Calculated properties

## (111) surface of silicon with one H atop every top-layer Si atom, etch step (*Si)3SiH + H2O(g) + NH3(g) → (*Si)3Si(OH) + H2(g) + NH3(g) (H2O replacing H, with NH3 as the proton's relay), 1.15 nm² supercell
r²SCAN+rVV10 results
remark: not checked against measurements
pre-reaction coadsorption energy of both molecules, negative when bound: -0.55 eV
reaction energy ΔE = E(separated products) − E(separated reactants): -0.61 eV
reaction energy from the separated reactants to the adsorbed products, before desorption: -0.81 eV
total desorption energy of both gaseous products: 0.21 eV

## SiO<sub>2</sub>(101) surface (α-cristobalite) bearing 4.9 OH/nm² as single silanols, reaction O-AlEt2* + H2O + H2O → O-AlEt(OH)* + C2H6 + H2O (co-reactant's ligand exchange; following O-H* + AlEt3 → O-AlEt2* + C2H6; the grafted Al is bonded to one O and one OH of the surface), 1.63 nm² supercell
ωB97M-V//r²SCAN+rVV10 results
remark: not checked against measurements
E<sub>ads</sub> of both co-adsorbed molecules before reaction (negative if bound): -1.41 eV
net reaction energy including product desorption, from separated reactants to separated products: -1.86 eV
reaction energy from separated reactants to adsorbed products, before desorption: -3.04 eV
total desorption energy of the two gaseous products: 1.18 eV

## β-Si3N4(0001) with 6.0 NH2 and 6.0 NH per nm², reaction N-SiH3* + NH3 + NH3 → N-SiH2(NH2)* + H2 + NH3 (co-reactant's ligand exchange; following N-H* + SiH3(NiPr2) → N-SiH3* + HNiPr2; the grafted Si is bonded to one NH of the surface), 1.50 nm² cell
ωB97M-V//r²SCAN+rVV10 with a CCSD(T) cluster correction results
remark: not checked against measurements
E<sub>ads</sub> of both co-adsorbed molecules before reaction (negative if bound): -0.67 eV
net reaction energy including product desorption, from separated reactants to separated products: -0.49 eV
reaction energy from separated reactants to adsorbed products, before desorption: -0.89 eV
total desorption energy of the two gaseous products: 0.40 eV